## InGeTe3 in R-3, electrons
r²SCAN+SOC results
remark: The undoped crystal's own electrons and holes change the coefficient by 10 μV/K or more up to 10¹⁹ per cm³ at 900 K, and the second set's often at heavier doping and lower temperature too. Those values hang on the gap, and on giving electrons and holes the same relaxation time. r2SCAN usually makes a gap too narrow. HSE06 gives these bands a gap of 0.95 eV
absolute Seebeck coefficient S(T = 600 K) at doping level N = 1e+18 cm⁻³: -599 μV/K
absolute Seebeck coefficient S(T = 600 K) at doping level N = 1e+19 cm⁻³: -406 μV/K
absolute Seebeck coefficient S(T = 600 K) at doping level N = 1e+20 cm⁻³: -218 μV/K
absolute Seebeck coefficient S(T = 600 K) at doping level N = 1e+21 cm⁻³: -65 μV/K

## double perovskite LiLa2RuO6
r²SCAN and HSE06 results
strongest infrared line wavenumber: 366 cm-1
maximum IR mode intensity: 945 km/mol
combined IR intensity of all vibrational modes: 10344 km/mol
maximum polar LO phonon wavenumber: 689 cm-1

## monoclinic Cd5ZnO6 in C2/m
r2SCAN results
energy above hull (E_hull): 43 meV/atom
E_coh: 3.27 eV per atom
theoretical density: 8.02 g/cc

## CsH3P2O6 in P-1
r2SCAN results
vibrational Helmholtz free energy at 50 K: 131 meV/atom
vibrational Helmholtz free energy at 100 K: 128 meV/atom
vibrational Helmholtz free energy at 200 K: 117 meV/atom
vibrational Helmholtz free energy at 298 K: 101 meV/atom
vibrational Helmholtz free energy at 600 K: 25 meV/atom
vibrational Helmholtz free energy at 1000 K: -121 meV/atom

## rhombohedral ordered CdTe0.25Se0.75 in R3m
r²SCAN+rVV10 results
centroid of the Cd-projected phonon DOS: 98 cm-1
centroid of the Te-projected phonon DOS: 112 cm-1
centroid of the Se-projected phonon DOS: 144 cm-1

## trigonal YCrSeO6 in P-31c
r²SCAN+U results
centroid of the Y-projected phonon DOS: 168 cm-1
centroid of the Cr-projected phonon DOS: 339 cm-1
centroid of the Se-projected phonon DOS: 330 cm-1
centroid of the O-projected phonon DOS: 480 cm-1

## monoclinic MgGa2TeO6 in C2/c
r2SCAN results
mean Mg on-site force constant: 153 N/m
mean Ga on-site force constant: 360 N/m
mean Te on-site force constant: 363 N/m
mean O on-site force constant: 230 N/m

## orthorhombic Sm2GeB2O8 in Pbcn
r2SCAN results
remark: without LO-TO splitting
top zone-centre optical mode: 1153 cm-1